First-principles data

When Gd on Zr's site in ZrO2 [Pca21] is calculated with HSE06 hybrid DFT, the distance from the Gd atom to its nearest neighbour, O (charge +1) is 2.14 Å, the displacement of the Gd atom from the lattice site (charge +1) is 0.25 Å, the distance from the Gd atom to its nearest neighbour, O (charge -1) is 2.19 Å and the displacement of the Gd atom from the lattice site (charge -1) is 0.06 Å.
When the aqueous cleavage of the Si-O bond of Si(OH)3-OSiH3 (a cluster model of SiO2) by H3PO4 with H3O⁺ (3 further explicit waters, etchant at 1 mol/L, its parts already together, associative path) is calculated with ωB97M-V/SMD//B3LYP-D4 (remark: this method missed its lab check; a lower path may exist), the Gibbs energy barrier at 25 °C (largest rise from the reactants or any minimum reached first) is 67.2 kJ/mol and the log10 of the Eyring rate per bond in s⁻¹ (25 °C, 1 mol/L of preassociated etchant) is 1.0.
We ran r2SCAN meta-GGA on O-deficient orthorhombic Pca2_1 HfO2 with uncompensated vacancies on 3.12% of the O sites ((111) thin film biaxially strained by 0%, Hf32O62 simulation cell) (remark: not checked against measurements) and found that its mean static permittivity (at fixed strain) is 21.8, its static permittivity normal to the film (at fixed strain) is 21.8, its mean optical permittivity is 5.05, its static permittivity along the long axis a (at fixed strain) is 19.6, its static permittivity along b (at fixed strain) is 23.8 and its static permittivity along the polar axis c (at fixed strain) is 22.1.
We ran RPBE on interstitial silicon (Si_i) in orthorhombic PdSi [Pnma, no. 62] (remark: the same calculation in r2SCAN missed its lab check on diffusion in compounds; its lowest form is Si on Pd's site plus Pd interstitial) and found that its migration barrier (along b) is 0.72 eV, its activation energy of diffusion, formation plus migration (along b, stoichiometric crystal at 300 °C) is 2.93 eV, its migration barrier counted from the lowest metastable state on its path (along b) is 0.15 eV, its migration barrier (along c) is 0.72 eV, its activation energy of diffusion, formation plus migration (along c, stoichiometric crystal at 300 °C) is 2.93 eV and its migration barrier counted from the lowest metastable state on its path (along c) is 0.15 eV.
When an isolated pair of neutral B and Sr atoms (lowest electronic state found, head-on collision, by centre-of-mass energy) is calculated with scalar-relativistic LDA (remark: not checked against measurements), the distance of closest approach (at 1 eV) is 1.803 Å, the distance of closest approach (at 3 eV) is 1.615 Å, the distance of closest approach (at 10 eV) is 1.327 Å, the distance of closest approach (at 30 eV) is 1.072 Å, the distance of closest approach (at 100 eV) is 0.810 Å and the distance of closest approach (at 300 eV) is 0.573 Å.
When the gas-phase dissociation BMe2(OtBu)⁺ → BMe2⁺ + OtBu is calculated with ωB97M-V//ωB97X-D3(BJ) (remark: not checked against measurements), the dissociation energy at 0 K is 2.54 eV.
We ran r2SCAN meta-GGA on substitutional iron (FeSi) in diamond cubic Si [Fd-3m, no. 227] (μ_tot(q = +1) = 3 μB, μ_tot(q = 0) = 4 μB) (remark: the spin is unsure; such values missed their lab check) and found that its relaxation energy (charge +1, from the geometry of charge 0) is 0.03 eV, its Huang Rhys factor (charge +1, from the geometry of charge 0) is 2.0, its effective phonon energy (charge +1, along the +1/0 configuration coordinate) is 16 meV, its relaxation energy (charge 0, from the geometry of charge +1) is 0.04 eV, its Huang Rhys factor (charge 0, from the geometry of charge +1) is 2.1 and its effective phonon energy (charge 0, along the +1/0 configuration coordinate) is 19 meV.
When the band of the Al-O stretch of OH bonded to two Al (one mode per cell) at the reacting site after the step O-H* + MoCl5 → O-MoCl4* + HCl on hydroxylated α-Al2O3(0001) surface with 15.3 bridging OH groups per nm² (simulation cell of 1.4 nm²) is calculated with rev-vdW-DF2 (remark: not checked against measurements; the product may have lower forms; less sure, as it couples to atoms that were held), the infrared intensity (per cell, field normal to the surface) is 0.3 km/mol.
We ran harmonic transition-state theory on rev-vdW-DF2 on the surface reaction CHCHC(CHC)CHC(ads) + O(ads) → CCHC(CHC)CHC(ads) + OH(ads) on Ni(111) (remark: this method missed its lab check on barriers) and found that its log10 of the forward rate constant in s⁻¹ (200 °C, per site at unit coverages) is 0.4, its log10 of the forward rate constant in s⁻¹ (300 °C, per site at unit coverages) is 2.7, its log10 of the forward rate constant in s⁻¹ (400 °C, per site at unit coverages) is 4.3 and its log10 of the backward rate constant in s⁻¹ (300 °C, per site at unit coverages) is 4.3.
When the gas-phase reaction Ni(iPr-dad)2 → Ni(CH3CH(CH3)NCHCHNCHCH3)(iPr-dad) + CH3 (iPr-dad: 1,4-diisopropyl-1,4-diazabutadiene) is calculated with a collision-limit estimate on PBE0-D3(BJ) with Lindemann falloff (remark: not checked against measurements; a ground state's spin is unsure), the log10 of an upper bound on the rate constant in s⁻¹ (300 °C, in 100 Pa of N2) is -0.5.
When an O atom (neighbours In at 2.16 Å (which has 5 O), In at 2.20 Å (5 O), In at 2.22 Å (5 O), In at 2.28 Å (6 O); 2.6 Å from the defect) at an O vacancy (charge +2; the missing O was bonded to 3 In; nearest metals In at 2.2 Å, In at 2.6 Å, In at 2.7 Å, In at 3.4 Å and In at 3.7 Å) in amorphous In2O3 is calculated with r2SCAN with half a core hole (remark: such values missed their lab check; a learned potential made the glass; includes a lasting rearrangement of the glass), the shift of the onset of the O K-edge absorption (relative to the same atom without the defect) is -0.58 eV and the shift of the centroid of the O K-edge absorption (relative to the same atom without the defect) is 0.25 eV.
We ran B2GP-PLYP-D3(BJ)//ωB97X-D3(BJ) on the gas-phase dissociative ionization e⁻ + GaBr3(NCMe) → GaBr2(NCMe) + Br⁺ + 2 e⁻ (NCMe: acetonitrile) (remark: not checked against measurements) and found that its thermochemical threshold energy at 0 K is 15.48 eV.
We ran transition-state theory on optB88-vdW//r2SCAN+rVV10 on the reaction [C6H5O3P]H* + MoCl5 → [C6H5O3P]MoCl4* + HCl at a full inhibitor layer of phenylphosphonic acid (bound by PhPO3H2 + OH* → PC6H6O3* + H2O; 3.4 per nm²) on amorphous SiO2 with 4.1 OH/nm² (1.45 nm² slab cell, gas phase at 10 Pa) (remark: not checked against measurements; a chelated product may be lower; from a constrained structure, not a true saddle; one patch of a glass that a learned potential made; the products lie above the transition state; the slab has a lower form; with estimated vibrations) and found that its log10 of the net rate per site in s⁻¹, ignoring competing reactions (250 °C) is -3.1, its log10 of the net rate per site in s⁻¹, ignoring competing reactions (400 °C) is -2.1 and its log10 of the net rate per site in s⁻¹, ignoring competing reactions (550 °C) is -1.4.
When gaseous TeF is calculated with ωB97M-V//PBE0-D3(BJ) (remark: spin-orbit coupling is treated only roughly), the ground-state spin multiplicity is 2.
When fluorine interstitial (F_i) in amorphous Ga-Zn oxide with Ga:Zn = 1:1 (site occupied as fluoride at defect charge -1, F bound 1.88 Å from Ga and 2.15 Å from Zn, electron chemical potential at the CBM, ½F2 reference state) is calculated with HISS (remark: a learned potential made the glass; not checked against measurements; one site in one model), the formation energy (charge -1) is -4.48 eV.
When an O atom (of a hydroxyl; neighbours Zn at 2.08 Å (which has 5 O), Zn at 2.15 Å (5 O), In at 2.32 Å (6 O); H at 0.966 Å; 0.97 Å from the defect) at interstitial H (charge +1; as a hydroxyl; nearest metals Zn at 2.5 Å, Zn at 2.5 Å, Zn at 2.5 Å, In at 2.6 Å and Zn at 3.1 Å) in amorphous In-Ga-Zn oxide (In:Ga:Zn = 1:3:6) is calculated with r2SCAN ΔSCF (remark: a learned potential made the glass; without the cell's charged background, about 0.2 eV higher per unit of positive charge), the core-level O 1s binding-energy shift (relative to its element's mean in the defect-free film) is 1.20 eV.